* NiAl15Sb12As4 (R3m, No. 160): r²SCAN+rVV10 incompressibility 61 GPa